{"formula": "bare C54-TiSi2(001)", "case": "surface Ti atom (bonded to 6 Si, and to O of the adsorbate; level with the adsorbate-free surface's top heavy atom) beside adsorbed atomic O, coverage 0.64 per nm²", "xc": "PBEsol ΔSCF on r2SCAN+rVV10 geometries", "remark": "its lab check passed, but had no case like this; the thin slab distorts; the surface is metastable, as it has a lower form", "Ti 2p3/2 relative binding energy (substrate line set to zero) [eV]": 0.72}
{"formula": "(111) surface of TiN with a full NH overlayer where the next nitrogen layer would lie", "case": "surface Ti atom (bonded to 6 N; 3.5 Å below the surface's top heavy atom; one of 12 alike)", "xc": "RPBE ΔSCF on r2SCAN+rVV10 geometries", "remark": "its lab check passed, but had no case like this; an idealized termination", "Ti 2p3/2 relative binding energy (substrate line set to zero) [eV]": -0.01}